Computed values

AgBr6CaLiPb [R3, no. 146] | hybrid DFT (HSE06) (remark: doubtful: it includes the strain energy of another functional's geometry) | excess enthalpy over a mechanical mixture of R3 Li2CaPbBr6 and R3 Ag2CaPbBr6: 2.083 meV atom⁻¹
γ′-Ni3Ti | DFT (r2SCAN) | crystallographic density Dx: 8.145 g/cm3 | average nearest-neighbor distance ⟨dNN⟩: 2.527 Å | a: 3.574 Å | mean Ni-site bond distance (CN = 12): 2.527 Å
CdMgSSe [R3m, no. 160] | DFT (r2SCAN) | calculated bandgap: 1.73 eV
AuCuF4 [C2/m, no. 12] | DFT (LDA) | net magnetization: 0.00 μB/atom
BaLu2O4 [Cmcm, no. 63] | DFT (r2SCAN) | atomic volume: 15.0 A^3/atom
HfN4VZr2 [P2/m, no. 10] | hybrid DFT (HSE06) | atomic volume: 11.3 A^3/atom
BaCdO2 [R-3m] | DFT-PBEsol | min. optical phonon freq. at Γ (imag. as negative): 73.40 1/cm | mean clamped-ion dielectric constant: 5.306 | n∞ (orientational average): 2.303 | optical anisotropy Δn (ne − no): -0.099
SnHfTa2S8 [P2/m] | HSE06+D3(BJ) | atomic volume: 20.0 A^3/atom
Al3Ni2PdRh3Zn3 [Imm2, no. 44] | MACE-MPA-0 (machine-learned potential) (remark: doubtful: the cell and its end members may not have kept one structure) | excess enthalpy over a mechanical mixture of F-43m AlRhPdZn and F-43m AlRhNiZn: 0.579 meV atom⁻¹
InGaScAsS3 [Cm] | r²SCAN+D3(BJ)-ATM (remark: doubtful) | electron effective mass: 0.41 mₑ
Ca4Cl5P [C2/m, no. 12], ε_[100] = -2%, uniaxial | DFT (r2SCAN) | distance from Ca to its farthest first-shell neighbor: 2.909 Å | mean transverse strain ε_trans: 0.390 %
AlHfNiRu [F-43m, no. 216] | vdW-DF3-opt2 | N(E) within ~0.2 eV of EF: 0.643 states/eV per atom | average Fermi velocity: 4.084 10⁵ m/s
LaScIn4 [P6/mmm] | SOGGA11 | atomic volume: 26.9 A^3/atom
Li2RbSb [Fm-3m, no. 225] | AK13 | calculated minimum direct band gap: 2.571 eV
Zn2AgB [R3m] | DFT-PBEsol | min. optical phonon freq. at Γ (imag. as negative): 75.32 1/cm
Fe2CoGe [P4/mmm], +1% biaxial strain in the (100) plane | DFT (r2SCAN) | min. optical phonon freq. at Γ (imag. as negative): 157.7 1/cm
AgB2CuSe4 [P-1, no. 2] | hybrid DFT (HSE06) (remark: doubtful: the cell and its end members may not have kept one structure) | excess enthalpy over a mechanical mixture of C2/m CuBSe2 and C2/m AgBSe2: -14.77 meV atom⁻¹
AuNi2 [I4/mmm, no. 139] | DFT (LDA) | N(E) within ~0.2 eV of EF: 1.536 states/eV per atom | average Fermi velocity: 2.178 10⁵ m/s | spin polarization P close to the Fermi level: -72.88 % | largest atomic spin magnetic moment: 0.479 μ_B
YScSbAsO8 [I-4m2] | DFT (LDA) | electron effective mass: 0.52 mₑ
O5PTa [P4/nmm, no. 129], P = 10 GPa | DFT (r2SCAN) | min. optical phonon freq. at Γ (imag. as negative): -119.3 1/cm | mean clamped-ion dielectric constant: 3.818 | n∞ (orientational average): 1.954 | optical anisotropy Δn (ne − no): 0.091
LuNb2O8Sc [Cm, no. 8] | DFT (r2SCAN) | electron effective mass: 1.10 mₑ
PtSeSn [Pca21, no. 29] | DFT (LDA) (remark: doubtful: it includes the strain energy of another functional's geometry) | E_form: -0.60 eV atom⁻¹
AlCoGe [P4/nmm, no. 129], (110) in-plane biaxial strain of +2% | r²SCAN+rVV10 | atomic volume: 14.3 A^3/atom
AlV5 [Cmmm, no. 65], P = 15 GPa | DFT (r2SCAN) | a: 4.210 Å | b lattice parameter: 12.07 Å | lattice constant c: 2.979 Å | crystallographic density Dx: 6.181 g/cm3 | average nearest-neighbor distance ⟨dNN⟩: 2.464 Å | shortest Al–X distance (X in the first shell): 2.579 Å